Simulation summary

r²SCAN+SOC run on orthorhombic HfPt₃Pd₄ (Immm, orthorhombic), (010)-oriented surface, 4.0-Å-thick slab (remark: doubtful: it includes the strain energy of another functional's geometry) finished: γ_surf = 1.99 J m⁻²
PBEsol run on trigonal Pt₂Al₃ (P-3m1, trigonal), Hg_Al defect (6-fold site), site fraction 1/18 finished: density of electronic states g(E) within roughly 0.4 eV on either side of the Fermi level = 0.213 states/eV per atom
PET-OMat-S (machine-learned potential) run on monoclinic Zr₇TaHg₈ (C2/m, monoclinic), widely separated impurity pair (remark: doubtful: the cell, or its vacuum, may be too small for this result) finished: pair association energy (negative favors association) = -0.039 eV
PBEsol run on orthorhombic YNiCu (Pmma, orthorhombic) finished: compression modulus = 98 GPa
HSE06 run on tetragonal MgGeAs₂ (I-42d, tetragonal), Ga_Mg defect, site fraction 1/8 (remark: doubtful: it includes the strain energy of another functional's geometry) finished: energy of substitution = 1.35 eV
r²SCAN+SOC run on monoclinic Sc₄BiTe₂Se (P2/m, monoclinic), W_Bi defect, site fraction 1/4 finished: density of electronic states g(E) within roughly 0.4 eV on either side of the Fermi level = 0.573 states/eV per atom
PBEsol+DMFT run on monoclinic NbCrTe₅ (P2₁/m, monoclinic) finished: largest screened d-shell local moment in the paramagnetic phase = 3.227 Bohr magnetons, largest instantaneous d-shell magnetic moment = 3.461 Bohr magnetons
HSE06 run on rhombohedral LiLa₂FeO₆ (R-3, rhombohedral) (remark: not the ground state) finished: computed largest energy gap near the Fermi level = 2.454 eV, computed occupied-unoccupied gap = 2.454 eV, highest spin moment of any atom = 2.784 Bohr magnetons
SOGGA run on orthorhombic CdIrAl₂ (Cmcm, orthorhombic) finished: enthalpy of formation = -0.37 eV atom⁻¹
HSE06 run on ZrAgZnSn (Pmmm), Cd substituting for Sn, 1 in 8 finished: density of electronic states g(E) within roughly 0.4 eV on either side of the Fermi level = 0.315 states/eV per atom
WC run on triclinic K₂WO₃S (P-1, triclinic), Sb_S defect, site fraction 1/4 (remark: doubtful: it includes the strain energy of another functional's geometry) finished: energy of substitution = 3.64 eV
r2SCAN run on orthorhombic NiPt₂AgCu₄ (Pmm2, orthorhombic) finished: average distance between Pt and its 12 nearest neighbours = 2.666 Å
rVV10 run on trigonal Sn₂As₂Se₅ (P-3m1, trigonal), Bi_Se defect (next to 3 As), site fraction 1/20 finished: energy of substitution = 0.06 eV
WC run on monoclinic Sc₂Se₃ (C2/m, monoclinic), Cl_Se defect (site 1 of 2), site fraction 1/18 (remark: doubtful: it includes the strain energy of another functional's geometry) finished: energy of substitution = -0.64 eV
DSH run on GaAs finished: computed largest energy gap near the Fermi level = 1.590 eV, computed occupied-unoccupied gap = 1.590 eV; vs experiment: band gap 1.43 eV (zincblende)
SevenNet-0+D3(BJ) (machine-learned potential) run on monoclinic Sr₂Ag₂ZrSe₄S (Cm, monoclinic) finished: enthalpy of formation = -1.31 eV atom⁻¹
PET-MAD-S 1.6 (machine-learned potential) run on tetragonal Mg₂CdHg₅S₈ (I-42m, tetragonal) finished: polycrystalline shear modulus in the Voigt-Reuss-Hill approximation = 14.50 GPa, aggregate Young's modulus Y (VRH) = 40.03 GPa, highest phonon frequency at q = 0 for the cell used in the calculation = 346.3 1/cm, ΔE_mix vs. P-4m2 MgCd₃S₄ and P-4m2 MgHg₃S₄ = 1.710 meV atom⁻¹, Voigt-Reuss-Hill Poisson ratio ν_VRH = 0.381, polycrystalline longitudinal elastic wave velocity v_l = 3.581 km s⁻¹
r2SCAN run on triclinic Ca₃PtZn₃ (P-1, triclinic), Cu_Zn defect (9-fold site), site fraction 1/12 finished: lattice parameter a = 4.239 Å, b = 5.750 Å, c = 14.59 Å, doped-site bond distance d_avg, averaged over the 2 nearest neighbours = 2.509 Å, atomic volume change ΔΩ/Ω_0 = -0.727 %
PBEsol run on tetragonal PdCuZnAl (P4mm, tetragonal), Li_Zn defect, site fraction 1/8 finished: energy of substitution = -0.18 eV
r2SCAN run on V4Mo2MnFe (Pmm2) finished: compression modulus = 243 GPa
HSE06 run on tetragonal MgSc₄Al₅ (P4/mmm, tetragonal), (110)-oriented surface, 4.5-Å-thick slab finished: work function Φ = 3.50 eV
SevenNet-l3i5 (machine-learned potential) run on HfTi5In6 (Immm) (remark: without LO-TO splitting) finished: highest phonon wavenumber at q = 0 (without LO–TO splitting) = 203 1/cm
PBEsol run on monoclinic Co₂Pt₂Ni₃ (C2/m, monoclinic), neutral Oᵢ defect, pure-element reservoirs, 28-atom supercell finished: defect formation energy = 1.17 eV
PBEsol run on Y2PtSi (Amm2) finished: density of electronic states g(E) within roughly 0.2 eV on either side of the Fermi level = 0.665 states/eV per atom, mean Fermi speed = 3.026 10⁵ m/s, polycrystalline shear modulus in the Voigt-Reuss-Hill approximation = 41.76 GPa, aggregate Young's modulus Y (VRH) = 109.9 GPa, Voigt-Reuss-Hill Poisson ratio ν_VRH = 0.316, polycrystalline longitudinal elastic wave velocity v_l = 4.491 km s⁻¹